First-principles data

Q: What does r2SCAN+rVV10 give for Bi3PtTe (space group P2_1/m)?
A: The principal EFG component Vzz at the Pt site is 4.40 ×10²¹ V/m² and the (Vxx − Vyy)/Vzz at the Pt site is 0.21.

Q: What does r²SCAN give for Fe6CoIr (space group Cmmm)?
A: The principal EFG component Vzz at the Ir site is 4.45 ×10²¹ V/m² and the (Vxx − Vyy)/Vzz at the Ir site is 0.60.